{"compound": "Nb₂CuZn₃ intermetallic", "space_group": "No. 194", "system": "(10-10) facet, t_film = 8.7 Å", "method": "r²SCAN", "surface energy σ [J m-2]": 1.95}
{"compound": "WMn2Ga", "space_group": "Fm-3m", "system": "neutral Mn vacancy, 32-atom cell", "method": "r²SCAN", "density of states N(E) averaged over approximately EF ± 0.4 eV [states/eV per atom]": 0.481, "spin polarization near the Fermi level [%]": -7.10, "total magnetization of the cell [μ_B]": 38.7, "maximum atom-resolved spin moment [μ_B]": 3.394}
{"compound": "nickel tantalum fluoride (NiTa₂F₁₂)", "space_group": "No. 2", "system": "sheet, 1L", "method": "rVV10", "calculated electronic band gap [eV]": 2.02}
{"compound": "BaCuGa2", "space_group": "Cmcm", "system": "(110) surface, 7.8 Å film", "method": "SOGGA", "remark": "doubtful: it includes the strain energy of another functional's geometry", "surface energy σ [J m-2]": 1.02}